{"compound": "rhombohedral Al1 Ga1 N1 P1", "space_group": "R3m", "method": "TPSS", "remark": "doubtful: it includes the strain energy of another functional's geometry", "energy of formation [eV/atom]": -0.41}